Simulation summary

CoH(PF3)4 adsorbate on Si-terminated CoSi2(111) bearing 8.1 H atoms nm⁻², 1.49 nm² surface supercell / rev-vdW-DF2 (remark: this method missed its lab check on clean surfaces; the layer has a lower arrangement that the search missed) / adsorption energy (negative if bound) -0.74 eV / change in adsorption energy from the clean surface (positive if weaker) -0.19 eV
(CH3)2NNH2 on the (0001) surface of ruthenium precovered with 2.9 PF3 species per nm², 1.02 nm² surface supercell / r2SCAN+rVV10//rev-vdW-DF2 (remark: the same calculation in rev-vdW-DF2 missed its lab check on clean surfaces) / adsorption energy (negative if bound) -2.35 eV / change in adsorption energy from the clean surface (positive if weaker) -0.28 eV
ZrCp(NMe2)3 adsorbed on bare bixbyite In2O3(111), non-dissociative adsorption, θ = 0.56 nm⁻² / HSE06-D3//r2SCAN+rVV10 (remark: not checked against measurements) / adsorption energy (negative if bound) -2.93 eV
atomic N adsorbed on AlN(10-10), with one F on each top Al and one H on each top N, adsorbate surface density 1.08 × 10¹⁸ m⁻² / HSE06-D3//r2SCAN+rVV10 (remark: not checked against measurements; a bond of the surface opens) / adsorption energy (negative if bound) -1.91 eV / adsorption energy (against half a free N2 molecule) 3.00 eV
N2H4 adsorbed on fluorinated bixbyite Y2O3(111), with 3.1 bridging F per nm², coverage 0.52 per nm², intact / ωB97M-V//r2SCAN+rVV10 (remark: not checked against measurements) / adsorption energy (negative if bound) -1.44 eV
CH3N(CH3)CH2C(CH3)O* on Al-terminated Ni2Al3(10-11) / optB88-vdW//rev-vdW-DF2 (remark: the same calculation in rev-vdW-DF2 missed its lab check) / adsorption energy (negative if bound) -3.31 eV / formation energy (against CH4(g), H2O(g), NH3(g) and H2(g)) 2.03 eV
adsorbed CH4 on Ge(111):H with every surface Ge site bearing one H, non-dissociative adsorption, θ = 0.80 nm⁻² / HSE06-D3//r2SCAN+rVV10 (remark: not checked against measurements) / adsorption energy (negative if bound) -0.12 eV
Ru(EtCp)2 adsorbed on fluorinated anatase TiO2(101), with 5.2 terminal F and 5.2 bridging F per nm², coverage 0.86 per nm², intact / rev-vdW-DF2//r2SCAN+rVV10 (remark: not checked against measurements; the gap nearly closes, so it's sensitive to the cell and method) / adsorption energy (negative if bound) -1.11 eV
Ti(NMe2)4 adsorbed on Si0.5Ge0.5(100), with OH on each dimer's Si and H on its Ge, on alternate sides of the row, non-dissociative adsorption, θ = 0.82 nm⁻² / RPBE-D3//r2SCAN+rVV10 (remark: not checked against measurements; one random arrangement of the alloy) / adsorption energy (negative if bound) -1.01 eV
Al(CH3)2Cl adsorbed on Al-terminated γ-TiAl(110) precovered with 6.6 I per nm², 1.37 nm² surface supercell / rev-vdW-DF2 (remark: this method missed its lab check on clean surfaces; the surface itself rearranges; the layer rearranges into a higher form than its reference, and a lower one may exist; an adsorbed state may be short-lived; may include a further rebuilding of the surface) / adsorption energy (negative if bound) -0.87 eV
N2H4 adsorbed on Mo(321) precovered with 2.7 CH2CHCH2 per nm², 1.11 nm² cell / rev-vdW-DF2 (remark: this method missed its lab check on clean surfaces; the layer rearranges into a higher form than its reference, and a lower one may exist) / adsorption energy (negative if bound) -1.37 eV / change in adsorption energy from the clean surface (positive if weaker) 0.51 eV
HBr on Cl- and NH-terminated β-Si3N4(0001) (6.0 and 6.0 per nm², respectively), non-dissociative adsorption, θ = 0.67 nm⁻² / RPBE-D3//r2SCAN+rVV10 (remark: not checked against measurements) / adsorption energy (negative if bound) -0.17 eV
ZnEt2 adsorbed on fluorinated monoclinic ZrO2(001), with 7.5 bridging F per nm², non-dissociative adsorption, θ = 0.93 nm⁻² / RPBE-D3//r2SCAN+rVV10 (remark: not checked against measurements) / adsorption energy (negative if bound) -0.72 eV
aminated m-HfO2(001) (3.8 bridging NH2, 3.8 bridging OH per nm²) with adsorbed CF4, non-dissociative adsorption, θ = 0.95 nm⁻² / RPBE-D3//r2SCAN+rVV10 (remark: not checked against measurements; the surface is metastable, as it has a lower form) / adsorption energy (negative if bound) -0.16 eV
XeF2 on clean MgO(100), non-dissociative adsorption, θ = 0.71 nm⁻² / RPBE-D3//r2SCAN+rVV10 (remark: not checked against measurements; at best metastable, as a reacted form is lower in r2SCAN+rVV10) / adsorption energy (negative if bound) -0.43 eV
single I atom on NiSi(111) (Ni/Si termination) with 7.8 preadsorbed Ni per nm², 1.16 nm² surface supercell / rev-vdW-DF2 (remark: this method missed its lab check on clean surfaces) / adsorption energy (negative if bound) -3.32 eV / change in adsorption energy from the clean surface (positive if weaker) -0.52 eV
Si2H6 adsorbed on Ru/Si-terminated CsCl-type RuSi(110) precovered with 13.4 O per nm², 0.97 nm² cell / optB88-vdW//rev-vdW-DF2 (remark: the same calculation in rev-vdW-DF2 missed its lab check on clean surfaces; the surface itself rearranges; it may split as it lands; the layer has a lower arrangement that the search missed; may include a further rebuilding of the surface) / adsorption energy (negative if bound) -0.53 eV
MeOH adsorbed on bare α-Al2O3(1-102), non-dissociative adsorption, θ = 0.82 nm⁻² / r2SCAN+rVV10 / adsorption energy (negative if bound) -1.80 eV
Rh(C2H4)2(acac) adsorbed on Rh(111) precovered with 7.6 CO per nm², 1.57 nm² cell, acac: acetylacetonate / r2SCAN+rVV10//rev-vdW-DF2 (remark: the same calculation in rev-vdW-DF2 missed its lab check on clean surfaces; the slab's lower magnetic state isn't used) / adsorption energy (negative if bound) -2.57 eV
adsorbed Cl atom on the Si-terminated Mo3Si(110) surface precovered with 3.0 CO/nm², 1.35 nm² surface supercell / optB88-vdW//rev-vdW-DF2 (remark: the same calculation in rev-vdW-DF2 missed its lab check on clean surfaces) / adsorption energy (negative if bound) -3.35 eV / change in adsorption energy from the clean surface (positive if weaker) -0.04 eV
SiMe3(NMe2) adsorbed on bare zinc-blende ZnS(110), non-dissociative adsorption, θ = 0.82 nm⁻² / rev-vdW-DF2//r2SCAN+rVV10 (remark: the same calculation in r2SCAN+rVV10 missed its lab check) / adsorption energy (negative if bound) -0.93 eV
Al(CH3)2Cl adsorbed on Al-terminated θ-CuAl2(001) precovered with 1.1 iPr-amd per nm², 1.83 nm² cell, iPr-amd: N,N'-diisopropylacetamidinate / r2SCAN+rVV10//rev-vdW-DF2 (remark: the same calculation in rev-vdW-DF2 missed its lab check on clean surfaces) / adsorption energy (negative if bound) -1.48 eV
iPrOH adsorbed on Si(100)-(2×1), with one F on each dimer atom, non-dissociative adsorption, θ = 0.85 nm⁻² / ωB97M-V//r2SCAN+rVV10 (remark: not checked against measurements) / adsorption energy (negative if bound) -0.70 eV
SiH2(NHtBu)2 adsorbed on bare Ti(0001), non-dissociative adsorption, θ = 0.64 nm⁻² / vdW-DF2 (remark: the same calculation in r2SCAN+rVV10 missed its lab check; at best metastable, as a reacted form is lower in r2SCAN+rVV10) / adsorption energy (negative if bound) -1.89 eV
WO2 adsorbed on the silicon-terminated (112) face of tetragonal WSi2 already covered with 12.9 oxygen atoms per square nanometer, 1.24 nm² surface supercell / optB88-vdW//rev-vdW-DF2 (remark: the same calculation in rev-vdW-DF2 missed its lab check on clean surfaces; the surface itself rearranges; the layer rearranges into a higher form than its reference, and a lower one may exist; may include a further rebuilding of the surface) / adsorption energy (negative if bound) -3.99 eV
Al(CH3)2Cl adsorbed on the Al-terminated Al3Ta(110) surface precovered with 17.2 Al atoms/nm², 1.4 nm² surface supercell / optB88-vdW//rev-vdW-DF2 (remark: the same calculation in rev-vdW-DF2 missed its lab check on clean surfaces) / adsorption energy (negative if bound) -1.02 eV / change in adsorption energy from the clean surface (positive if weaker) 0.46 eV
MoO2Cl2 on the (2×2) reconstruction of GaAs(100) with mixed As-S dimers on top, non-dissociative adsorption, θ = 0.78 nm⁻² / r2SCAN+rVV10 (remark: not checked against measurements) / adsorption energy (negative if bound) -0.77 eV
CH4 adsorbed on α-cristobalite SiO2(101) with 4.9 NH2 per nm², coverage 0.61 per nm², intact / RPBE-D3//r2SCAN+rVV10 (remark: not checked against measurements; the surface is metastable, as it has a lower form) / adsorption energy (negative if bound) -0.22 eV
Si2Cl6 on unpassivated, bare Pd(111), non-dissociative adsorption, θ = 0.95 nm⁻² / rev-vdW-DF2 (remark: the same calculation in r2SCAN+rVV10 missed its lab check; at best metastable, as a reacted form is lower in r2SCAN+rVV10) / adsorption energy (negative if bound) -0.82 eV
HfCp(NMe2)3 adsorbed on bare W(110), coverage 0.88 per nm², intact / r2SCAN+rVV10 (remark: this method missed its lab check; partly dissociated, with a bond stretched by over 18%) / adsorption energy (negative if bound) -4.47 eV
Al(iPr-amd)(C2H5)2 adsorbed on the aluminum-terminated NiAl(100) slab, iPr-amd: N,N'-diisopropylacetamidinate / optB88-vdW//rev-vdW-DF2 (remark: the same calculation in rev-vdW-DF2 missed its lab check; a bond is so stretched that an adsorbate may be little more than its pieces) / adsorption energy (negative if bound) -2.31 eV / formation energy (against Al(s), CH4(g), NH3(g) and H2(g)) 5.55 eV
IrCl(CO)3 on Al/Ir-terminated IrAl(110) with 7.8 preadsorbed H atoms/nm², 1.02 nm² surface supercell / r2SCAN+rVV10//rev-vdW-DF2 (remark: the same calculation in rev-vdW-DF2 missed its lab check on clean surfaces; a bond is so stretched that an adsorbate may be little more than its pieces; an adsorbed state may be short-lived) / adsorption energy (negative if bound) -3.71 eV